1. RuIrO5 (space group C2221, No. 20): r2SCAN+U+rVV10 volume 10 Å³ per atom
2. CrNb8VO7 (space group P4/mmm, No. 123): DFT (r2SCAN) volume 13 Å³ per atom